DFT results

Compound	System	Theory	Remark	VBM depth below the mean vacuum level of the two faces [eV]	EA (average of both surfaces) [eV]	Calculated VBM–CBM gap (counting any surface states) [eV]
a free-standing (100) film of 6 cation layers cut from polar orthorhombic (Pca21) ZrO2	polar axis c, 2×1 cell, bare	one-shot HSE06 on r2SCAN+rVV10 orbitals and geometries	not checked against measurements; the k-mesh can miss a band edge	8.34	3.12	5.22